Computed values

Within HSE06 hybrid DFT, Ga5P3Se3 [Pmm2, #25] is found to have a computed smallest direct gap of 1.720 eV.
Pb3Si3N8 [P-6, #174] ((0001) in-plane biaxial strain of -1.6%) was studied in GW (G0W0 from r2SCAN), where its computed smallest direct gap equals 1.341 eV.
Within r2SCAN+D3(BJ), C11H24Cl6Ga2Te2 [P-1] (at 1 GPa) is found to have a computed smallest direct gap of 4.268 eV.
3R-CuInO2 (uniaxial [1-100] strain of -1.5%, laterally clamped) was studied in HSE06 hybrid DFT, where its computed smallest direct gap equals 2.694 eV.
Si2C3 [C2/m, #12] (uniaxially strained by +1% along [100]) was studied in HSE06 hybrid DFT, where its computed smallest direct gap equals 2.655 eV.
SbBr3 [P-31m] was studied in HSE06 hybrid DFT, where its computed smallest direct gap equals 2.759 eV.
Within HSE06 hybrid DFT, ordered Sr0.75Ca0.25O3 [C2, #5] (shear strain of +1.8% between the [010] and [001] directions) is found to have a computed smallest direct gap of 4.535 eV and a hole mass (harmonic mean over directions) of 2.157 m_e.
Within M06-SX, AlB2N2P [P3m1, #156] is found to have a computed smallest direct gap of 2.429 eV.